Simulation summary

r²SCAN run on amorphous InGaZnO4, Ga atom (bonded to 4 O; 2.47 Å from the defect) at interstitial H (charge -1; as a hydroxyl; nearest metals Ga at 2.5 Å, Ga at 2.5 Å, Zn at 2.6 Å, Zn at 3.0 Å and In at 3.3 Å) (remark: not checked against measurements; a learned potential made the glass; it may ionize in a larger cell; metals trap two of the electrons, and in HSE06 such forms are almost never as stable as charge +1; includes a lasting rearrangement of the glass; without the cell's charged background, about 0.2 eV higher per unit of positive charge; with the core hole its sign may differ) finished: initial-state Ga 1s binding-energy shift (relative to its element's mean in the defect-free film) = 0.14 eV, initial-state Ga 1s binding-energy shift (relative to the same atom without the defect) = -0.01 eV
PBE0-D3(BJ)//ωB97X-D3(BJ) run on gas-phase dissociative electron attachment e⁻ + NbEtF4 → NbEtF3 + F⁻ (remark: not checked against measurements) finished: thermochemical threshold energy at 0 K = 2.02 eV
transition-state theory on r²SCAN+rVV10 (no better than guessing on published processes) run on Si(100)-(2×1), with one H on each dimer atom versus methylated amorphous SiO2 (a model of SiOCH), with 2.8 Si-CH3 and 1.4 OH per nm², initial uptake of tricarbonyl(2,3-dimethylbutadiene)ruthenium with no inhibitor, precursor pressure of 10 Pa (remark: this method missed its lab check on sticking probabilities; first steps on ideal surfaces, not a film's selectivity; one patch of a glass that a learned potential made; the limits are for a further step that takes 1 s or no time; the slab may have a lower form; this approach missed its lab check on selectivity; uptake on SiOCH may be too low) finished: lower limit of log10 of the uptake rate on H-terminated Si over that on SiOCH (250 °C) = -3.8, lower limit of log10 of the uptake rate on H-terminated Si over that on SiOCH (350 °C) = -2.8, upper limit of log10 of the uptake rate on H-terminated Si over that on SiOCH (250 °C) = -2.2, upper limit of log10 of the uptake rate on H-terminated Si over that on SiOCH (350 °C) = -0.2
ωB97M-V/SMD//B3LYP-D4 run on reaction of H3PO4(aq) with the silicon nitride model cage Si4(NH)6 that breaks the Si–N bond of Si(NH2)-NH at one corner (remaining corners terminated with H), adduct-free direct pathway, 1 M etchant, 3 added explicit waters (remark: this method missed its lab check) finished: Gibbs energy of the reactant complex relative to the separated reactants (25 °C) = -8.1 kJ/mol, Gibbs energy of the transition state relative to the separated reactants (Si-O forms and Si-N breaks, 25 °C) = 8.9 kJ/mol, Gibbs energy of the product complex relative to the separated reactants (25 °C) = -136.9 kJ/mol